Computed values

Compound, System, Functional, Remark, Result
α-cristobalite SiO2(101) with 4.9 single silanols per nm², "band of the bend of OH bonded to Si (mixed with the Si-O stretch of OH bonded to Si; the higher in wavenumber of 2 such; one mode per cell) at the reacting site after the step Hf-O-H* + SiCl4 → Hf-O-SiCl3* + HCl (earlier: HfCl4 binds at O-H and loses Cl as HCl, then H2O replaces the grafted group's Cl with OH, releasing HCl (three times)), 1.6 nm² cell", PBEsol, "not checked against measurements; another conformer than in r2SCAN+rVV10; a dipole slope is far from the other methods'; the product may have lower forms; rough, from few k-points", "infrared intensity per cell, sum of the two in-plane polarizations 68 km/mol"
bare Si₀.₅Ge₀.₅(001)-2×1, "band of the Si-H stretch of SiH2 bonded to C and Si (2 modes per cell) at the reacting site after the step SiH3CH3(g) → SiH2CH3* + H* (at the two atoms of one dimer (bare Si and bare Si)), simulation cell of 2.5 nm²", PBEsol, "not checked against measurements; the product may have lower forms; rough, from few k-points", "infrared intensity per cell, sum of the two in-plane polarizations 220 km/mol"
amorphous HfO2 with 6.7 OH per nm², "band of the bend of OH bonded to Hf (one mode per cell) at the reacting site before the step O-H* + MoO2Cl2 → O-MoO2Cl* + HCl, 1.2 nm² cell", PBEsol, "not checked against measurements; one small patch, and a learned potential made the glass", IR intensity per cell with the field normal to the surface 8.5 km/mol
"otherwise clean Si(001)-2×1, with its top layer of Ge", "band of the scissor of SiH2 bonded to two Ge (one mode per cell) at the reacting site before the step SiH2* → SiH* + H* (bridging neighbouring atoms of two dimers in one row (Ge and Ge)), simulation cell of 2.4 nm²", r²SCAN+rVV10, not checked against measurements, IR intensity per cell with the field normal to the surface 47 km/mol
"OH/H-terminated Ge(100)-(2×1) (one of each per dimer, all OH on the same side of the dimer row)", "band of the O-H stretch of weakly hydrogen-bonded OH bonded to Ge (one mode per cell) at the reacting site after the step O-H* + HfCl4 → O-HfCl3* + HCl, simulation cell of 1.3 nm²", r²SCAN+rVV10, not checked against measurements; the product may have lower forms, IR intensity per cell with the field normal to the surface 9.1 km/mol
pristine AlN(101̄0), "band of the symmetric N-C stretch of CH3 bonded to N (the higher in wavenumber of 2 such; 3 modes per cell) at the reacting site after the step Hf(NMe2)4 → Hf(NMe2)3* + NMe2*, simulation cell of 0.9 nm²", HSE06-D3(BJ), "not checked against measurements; this method's intensities are noisy here, and weak ones by twofold or more; the product may have lower forms", IR intensity per cell with the field normal to the surface 42 km/mol
pristine GaN(101̄0), "band of the antisymmetric C-H stretch of CH3 bonded to N (4 modes per cell) at the reacting site after the step SiMe3(NMe2) → SiMe3* + NMe2*, simulation cell of 1.0 nm²", PBEsol, not checked against measurements; the product may have lower forms, IR intensity per cell with the field normal to the surface 53 km/mol
"a-Si₃N₄ surface model with NH₂ and NH terminations (areal densities of 4.3 and 4.3 nm⁻², respectively)", "band of the rock of NH2 bonded to Si (mixed with the motion of the slab's own bonds; the higher in wavenumber of 2 such; one mode per cell) at the reacting site before the step N-H* + HfCl4 → N-HfCl3* + HCl, simulation cell of 1.2 nm²", PBEsol, "not checked against measurements; one small patch, and a learned potential made the glass", IR intensity per cell with the field normal to the surface 18 km/mol
GaAs(110) passivated with one OH group on every outermost Ga and one H atom on every outermost As, "band of the O-H stretch of OH bonded to Ga (5 modes per cell) at the reacting site before the step O-H* + MoO2Cl2 → O-MoO2Cl* + HCl, simulation cell of 1.4 nm²", r²SCAN+rVV10, not checked against measurements, IR intensity per cell with the field normal to the surface 49 km/mol
surface-hydroxylated α-Al₂O₃(0001) with bridge-bonded OH at an areal density of 15.3 nm⁻², "band of the bend of OH bonded to two Al (mixed with the antisymmetric Mo-F stretch of F bonded to Mo; the 7th highest in wavenumber of 7 such; one mode per cell) at the reacting site before the step O-H* + (O)2MoF4* → (O)3MoF3* + HF (earlier: MoF6 binds at O-H and loses F as HF, then the grafted group loses F as HF to another O-H), simulation cell of 1.4 nm²", rev-vdW-DF2, "not checked against measurements; less sure, as it couples to atoms that were held", IR intensity per cell with the field normal to the surface 0.6 km/mol
hydroxylated (111) facet of bixbyite-structured Y₂O₃ with 3.1 bridged OH groups/nm², "band of the Si-O stretch of O bonded to Si and two Y (one mode per cell) at the reacting site after the step O-H* + SiMe3(NMe2) → O-SiMe3* + HNMe2, simulation cell of 1.9 nm²", PBEsol, "not checked against measurements; the product may have lower forms; rough, from few k-points", "infrared intensity per cell, sum of the two in-plane polarizations 130 km/mol"
amorphous InGaZnO4 with 6.9 OH per nm², "band of the symmetric C-H stretch of CH3 bonded to C (one mode per cell) at the reacting site before the step O-H* + O-ZnEt* → (O)2Zn* + C2H6 (earlier: ZnEt2 binds at O-H and loses Et as C2H6), 1.2 nm² cell", PBEsol, "not checked against measurements; one small patch, and a learned potential made the glass; rough, from few k-points", "infrared intensity per cell, sum of the two in-plane polarizations 44 km/mol"